crystal & space group & theory & total magnetic moment per atom [Bohr magnetons per atom] \\
\hline
BiSbTe$_{2}$ & No. 156 & PBEsol & 0.00 \\
Sn$_{2}$AsI$_{2}$ & No. 164 & r²SCAN+rVV10 & 0.00 \\